Computed values

W4MoS10 (Cm) by PBE+D3(BJ) → formation energy -0.97 eV per atom
HfZrTi2O8 (I-4) by DFT (PBE) → volume 10.9 Å³ per atom